Computed values

compound  space group  experiment  theory  result
K2Y2HfTe6  C2/m  -  r2SCAN+rVV10  formation energy -1.4 eV per atom
Al4 Ca1 Ir1  Pmma  -  DFT (r2SCAN)  mean Bader charge (Ca) 1.34 e; mean Bader charge (Ir) -5.26 e; mean Bader charge (Al) 0.98 e
I6 Sb1 Tl1 V1  P312  -  r2SCAN+U+rVV10  magnetic moment 0.0 μB per atom
Ba2GeIr3O12  R-3m  -  DFT (r2SCAN)  sizes of spin moments (with spin-orbit coupling, Ir) 0.59 μB
Al1 Ga2 Pd1 Y1  I-4m2  -  DFT (r2SCAN)  unscreened plasma energy of free electrons 4.71 eV; least unscreened plasma energy over polarisations 4.63 eV; lowest plasmon 14.56 eV; plasmonic quality −ε1/ε2 at 633 nm 0.03; sunlight absorbed by an opaque piece 44 %; daylight through a 10 nm film 31 %
K2TaBr2Cl4  C2/m  -  hybrid DFT (HSE06)  sizes of the largest moments within atomic spheres (Ta) 0.55 μB
Ru1 Sb1 Te1  P2₁  Ru1 Sb1 Te1 (arsenopyrite type, P21/c): density 8.87 g/cm³ (298 K, X-ray density)  DFT (r2SCAN)  shear modulus 79.6 GPa; Young's modulus 194 GPa; Poisson ratio 0.22; density 8.67 g/cm³; hydrostatic bulk modulus 116 GPa; universal anisotropy index 0.37
Ac2 Ba1 I8  C2/m  -  r2SCAN+rVV10  band centre from the valence band top (filled shells, I 5p) -1.55 eV
Ba1 La2 O5 Pt1  P4/mbm  -  GW (G₀W₀@r2SCAN)  calculated band gap 4.0 eV
C₁₂H₁₄O₂  P-1  -  r2SCAN with spin–orbit coupling  valence spin splitting 0.00 meV; valence spin splitting coefficient α 0.00 eV Å; conduction spin splitting 0.00 meV; conduction spin splitting coefficient α 0.00 eV Å
Ca1 Ga1 Pd2  R-3m  -  DFT (r2SCAN)  interband ε2 (3 eV) 5.5; interband ε2 (5 eV) 4.5
ordered Ba₀.₅Sr₀.₅Au₂  Immm  -  DFT (r2SCAN)  interband ε2 (3 eV) 6.1; interband ε2 (5 eV) 5.0